| Compound | Case | Theory | Remark | Result |
|---|---|---|---|---|
| Si0.5Ge0.5(100)-(2×1) fully H-terminated on the dimers, with 0.8 Cl per nm² on former H sites | recoil ejection of Cl from the surface, PKA: outermost Cl with 1 Cl–Si bond to the surface, direction: outward normal, cell: 1.22 nm², temperature: 0 K | PBEsol on r²SCAN geometries | not checked against measurements | frozen-geometry removal energy E_rem of neutral Cl 4.43 eV |
| clean c-TaN(100) with a distorted structure | C atom (bonded to 3 H and N; C-N 1.44 Å; one of 7 alike) of intact adsorbed Sn(NMe2)4, 0.65 nm⁻² coverage | RPBE ΔSCF on r²SCAN+rVV10 geometries | its lab check passed, but had no case like this; the thin slab distorts; the surface is metastable, as it has a lower form; the slab is probably too thin, so it may be 0.4 eV off; at best metastable, as a reacted form is lower | C 1s binding energy (referenced to the Fermi level, calibrated to one measured line) 286.26 eV |
| hydroxylated wurtzite ZnO(0001) (5.6 bridging OH/nm²) | surface Zn atom (bonded to 3 O, and to Cl of the adsorbate; 1.5 Å below the adsorbate-free surface's top heavy atom) beside intact adsorbed SiH2Cl2, 0.92 nm⁻² coverage | HSE06 ΔSCF on r²SCAN+rVV10 geometries | its lab check passed, but had no case like this; the slab has an unscreened polarization field; the slab's own field lowers the top's lines by roughly 0.2 eV against the substrate's; its calibration, in a metal, may not carry over; at best metastable, as a reacted form is lower; a bond of the surface opens | Zn 2p3/2 core-level binding energy (CLBE, from the surface's pre-adsorption vacuum level, aligned to one measured peak) 1024.55 eV |
| reaction of GeH4 with HN(CH3)2 to form GeH3N(CH3)2 and H2 in the gas phase | - | transition-state theory with Eckart tunneling on ωB97M-V//ωB97X-D3(BJ) | this method missed its lab check on rates | base-10 logarithm of the high-pressure-limit probability of reaction per collision at 100 °C -28.8; base-10 logarithm of the high-pressure-limit probability of reaction per collision at 200 °C -23.6; base-10 logarithm of the high-pressure-limit probability of reaction per collision at 300 °C -20.2; base-10 logarithm of the high-pressure-limit probability of reaction per collision at 400 °C -17.7 |